{"formula": "amorphous SiO2 with 4.1 OH/nm²", "case": "reaction O-[C6H15Si]* + HfCp(NMe2)3 → O-Hf(C5H5)(NMe2)2* + [C6H15Si]NMe2 (HfCp(NMe2)3 = (cyclopentadienyl)tris(dimethylamido)hafnium) at a full inhibitor layer of butyl(dimethylamino)dimethylsilane (bound by SiMe2(nBu)(NMe2) + H* → SiC6H15* + C2H7N; 2.1 per nm²), 1.45 nm² surface unit cell, gas-phase pressure of 10 Pa", "xc": "transition-state theory on optB88-vdW//r²SCAN+rVV10", "remark": "not checked against measurements; a higher saddle may lie on the way; a spectator ligand has slipped on or left its metal; from a constrained structure, not a true saddle; one patch of a glass that a learned potential made; the separated products may be too high; the slab has a lower form; with estimated vibrations", "log10 of the net rate per site in s⁻¹, ignoring competing reactions (150 °C)": -30.6, "log10 of the net rate per site in s⁻¹, ignoring competing reactions (250 °C)": -25.6, "log10 of the net rate per site in s⁻¹, ignoring competing reactions (350 °C)": -22.2}
{"formula": "amorphous HfO2 with 6.7 OH/nm²", "case": "reaction O-H* + HfCp(NMe2)3 → O-Hf(C5H5)(NMe2)2* + HNMe2 (HfCp(NMe2)3 = (cyclopentadienyl)tris(dimethylamido)hafnium) at a full inhibitor layer of trichloro(propyl)silane (bound by Si(nPr)Cl3 + H* → SiC3H7Cl2* + HCl; 2.5 per nm²), 1.19 nm² surface unit cell, gas-phase pressure of 10 Pa", "xc": "transition-state theory on HSE06-D3(BJ)//r²SCAN+rVV10", "remark": "not checked against measurements; a higher saddle may lie on the way; a spectator ligand has slipped on or left its metal; an unconfirmed saddle; one patch of a glass that a learned potential made; with estimated vibrations", "log10 of the net rate per site in s⁻¹, ignoring competing reactions (150 °C)": -31.9, "log10 of the net rate per site in s⁻¹, ignoring competing reactions (250 °C)": -27.2, "log10 of the net rate per site in s⁻¹, ignoring competing reactions (350 °C)": -24.0}